Computed values

amorphous SiO2 with 4.1 OH/nm², Si(NCO)4 adsorbed, 1.45 nm² cell / optB88-vdW//r2SCAN+rVV10 (remark: not checked against measurements; one patch of a glass that a learned potential made; the reference surface relaxed to a lower form; the slab has a lower form) / adsorption energy of the intact molecule, negative when bound -1.31 eV
amorphous TiO2 with 4.1 OH/nm², MoCl5 adsorbed on a full inhibitor layer of (dimethylamino)trimethylsilane (bound by SiMe3(NMe2) + H* → SiC3H9* + C2H7N; 3.4 per nm²), 1.46 nm² cell / r2SCAN+rVV10 (remark: not checked against measurements; one patch of a glass that a learned potential made) / adsorption energy of the intact molecule, negative when bound -0.52 eV
clean Cu(111), (cyclopentadienyl)tris(dimethylamido)hafnium adsorbed on a full inhibitor layer of iodoethane (bound by EtI → C2H5* + I*; 2.7 per nm²), less one molecule per cell,, 1.48 nm² cell / optB88-vdW//r2SCAN+rVV10 (remark: not checked against measurements) / adsorption energy of the intact molecule, negative when bound -1.24 eV
clean Ru(0001), methoxo(methyl)bis(methylcyclopentadienyl)hafnium adsorbed on a full inhibitor layer of acetic acid (bound by AcOH → C2H3O2* + ½ H2; 7.6 per nm²), 1.57 nm² cell / rev-vdW-DF2//r2SCAN+rVV10 (remark: not checked against measurements) / adsorption energy of the intact molecule, negative when bound -0.49 eV
amorphous Al2O3 with 7.2 OH per nm², tetrakis(dimethylamido)hafnium adsorbed on a full inhibitor layer of acetylacetone (enol) (bound by Hacac + OH* → C5H7O2* + H2O; 3.6 per nm²), 1.11 nm² cell / HSE06-D3(BJ)//r2SCAN+rVV10 (remark: not checked against measurements; includes a rearrangement of the surface; one patch of a glass that a learned potential made; the slab has a lower form) / adsorption energy of the intact molecule, negative when bound -0.74 eV
bare W(110), MoO2Cl2 adsorbed on a full inhibitor layer of trimethoxy(propyl)silane (bound by Si(nPr)(OMe)3 → SiC5H13O2* + CH2O* + ½ H2; 2.0 per nm²), 1.48 nm² cell / r2SCAN+rVV10 (remark: not checked against measurements; the adsorbed precursor is ionized, so this holds only at about one per cell; the reference layer relaxed to a lower form) / adsorption energy of the intact molecule, negative when bound -1.24 eV
clean TiN (100) facet, bis(ethylbenzene)molybdenum adsorbed, 1.16 nm² cell / optB88-vdW//r2SCAN+rVV10 (remark: not checked against measurements; a structure isn't fully relaxed) / adsorption energy of the intact molecule, negative when bound -1.31 eV
clean Mo(110), H2O adsorbed on a full inhibitor layer of 3-hexyne (bound by hexyne → C6H9* + ½ H2; 3.3 per nm²), 1.54 nm² cell / RPBE//r2SCAN+rVV10 (remark: r2SCAN+rVV10 missed its lab check on layers' densities and losses) / adsorption energy of the intact molecule, negative when bound 0.20 eV
amorphous MoO3, OH coverage 4.1 nm⁻² (native MoOx model), MoO2Cl2 adsorbed on a full inhibitor layer of acetylacetone (enol) (bound by Hacac + OH* → C5H7O2* + H2O; 4.1 per nm²), less one molecule per cell,, 1.46 nm² cell / r2SCAN+rVV10 (remark: not checked against measurements; it binds more strongly between the inhibitors; one patch of a glass that a learned potential made; the inhibitor has turned some surface atoms into loose molecules, and may etch) / adsorption energy of the intact molecule, negative when bound -0.60 eV
hydroxylated monoclinic ZrO2(-111), with 4.5 bridging OH per nm², carrying the product of O-H* + Ru(tmm)(CO)3 → O-Ru(CO)3(tmm·H)*, H2 adsorbed, 1.33 nm² cell / rev-vdW-DF2//r2SCAN+rVV10 (remark: not checked against measurements) / adsorption energy of the intact molecule, negative when bound -0.13 eV
amorphous HfO2 with 6.7 OH/nm², tetrakis(tert-butoxo)hafnium adsorbed on a full inhibitor layer of butanethiol (bound by BuSH + OH* → C4H9S* + H2O; 3.3 per nm²), less one molecule per cell,, 1.19 nm² cell / optB88-vdW//r2SCAN+rVV10 (remark: not checked against measurements; crowded by its periodic images; one patch of a glass that a learned potential made) / adsorption energy of the intact molecule, negative when bound -1.43 eV
bare RuO2(110), H2 adsorbed, 1.18 nm² cell / RPBE//r2SCAN+rVV10 (remark: not checked against measurements; its electronic state is in doubt; r2SCAN+rVV10's magnetism here may be an artefact) / adsorption energy of the intact molecule, negative when bound -0.17 eV
a-Si3N4 slab terminated by NH2 (4.3 nm⁻²) and NH (4.3 nm⁻²), MoCl5 adsorbed on a full inhibitor layer of 1,2-ethanedithiol (bound by ethanedithiol + NH2* → C2H5S2* + NH3; 3.4 per nm²), less one molecule per cell,, 1.16 nm² cell / HSE06-D3(BJ)//r2SCAN+rVV10 (remark: not checked against measurements; one patch of a glass that a learned potential made; the reference layer relaxed to a lower form; the slab has a lower form) / adsorption energy of the intact molecule, negative when bound -1.43 eV
Si(100)-(2×1):H with one H per dimer atom, SiH4 adsorbed, 1.18 nm² cell / rev-vdW-DF2//r2SCAN+rVV10 (remark: not checked against measurements) / adsorption energy of the intact molecule, negative when bound -0.20 eV